Simulation summary

## LaTi2Sn (Cmcm)
r²SCAN results
saturation magnetic polarisation Js: 0.10 T
Fermi-level spin polarization: -38 %